[DFT-LDA] HgPbPt₁₀Si₂ (Pmmm) (remark: doubtful): electronic density of states near the Fermi level (within about 0.4 eV) = 0.427 states/eV per atom
[AM05] Ge₃Ta₅ (Fmmm): electronic density of states near the Fermi level (within about 0.4 eV) = 0.386 states/eV per atom
[DFT-LDA] C₃W₂Zr₂ (R3m), Cl_{C} (site 2 of 3), 1 in 12: electronic density of states near the Fermi level (within about 0.4 eV) = 0.389 states/eV per atom
[rVV10] ferrous iodide (FeI₂) (P3̄m1), V_{Fe}⁰, 27-atom cell: electronic density of states near the Fermi level (within about 0.4 eV) = 0.991 states/eV per atom, near-EF spin polarization = -60.72 %, total magnetic moment per cell = 33.98 μ_B, maximum site-projected spin moment = 3.477 μ_B
[GGA-PBE] NbSe₃TeW (P3m1), Bi_{W}, 1 in 4 (remark: doubtful: the average over energy may be far from the value at the Fermi level itself, and can even change the other way): electronic density of states near the Fermi level (within about 0.4 eV) = 0.546 states/eV per atom
[GGA-PBE] AsBeGeP (Pm): electronic density of states near the Fermi level (within about 0.4 eV) = 0.063 states/eV per atom
[r²SCAN] Ta2Si (I4/mcm), Ni substituting for Si, 1 in 8: electronic density of states near the Fermi level (within about 0.4 eV) = 0.525 states/eV per atom
[r²SCAN] MoO₆Sr₂Ti (I4/m): electronic density of states near the Fermi level (within about 0.4 eV) = 0.318 states/eV per atom